Calculated properties

LAK on r2SCAN geometries run on amorphous In-Ga-Zn oxide (In:Ga:Zn = 3:2:1), O atom (bonded to 2 In, 1 Ga and 1 Zn; to 2 In and 1 Ga without the defect; 2.81 Å from the defect) at an O vacancy with one H 6.8 Å away (charge +1; as H on metal; the missing O was bonded to 2 In, 1 Ga and 1 Zn; the metals nearest to the vacant site are Zn at 1.9 Å, In at 1.9 Å, Ga at 2.3 Å, In at 2.5 Å and In at 3.4 Å) (remark: such values missed their lab check; a learned potential made the glass; includes a lasting rearrangement of the glass) finished: ¹⁷O C_Q = -2.80 MHz
r2SCAN with semicore states run on amorphous In-Ga oxide (In:Ga = 1:2), O atom (bonded to 1 In and 2 Ga at 1.83 to 2.14 Å), defect-free, quenched sample 3 (remark: such values missed their lab check; a learned potential made the glass) finished: ¹⁷O C_Q = 4.90 MHz
HSE06 on r2SCAN geometries run on amorphous InZnO_x (In/Zn = 5/1), O atom (bonded to 4 In; 2.87 Å from the defect) at an O vacancy (charge 0; the missing O was bonded to 1 In and 2 Zn; nearest metals Zn at 1.6 Å, Zn at 1.6 Å, In at 1.8 Å, In at 3.1 Å and In at 3.6 Å) (remark: such values missed their lab check; a learned potential made the glass) finished: ¹⁷O C_Q = -1.60 MHz
HSE06 on r2SCAN geometries run on amorphous GaZnO_x (Ga/Zn = 5/1), O atom (bonded to 3 Ga; 2.69 Å from the defect) at an O vacancy (charge +2; the missing O was bonded to 3 Ga; nearest metals Ga at 2.0 Å, Ga at 2.1 Å, Ga at 2.7 Å, Ga at 2.9 Å and Ga at 3.3 Å) (remark: such values missed their lab check; a learned potential made the glass; includes a lasting rearrangement of the glass) finished: ¹⁷O C_Q = 6.01 MHz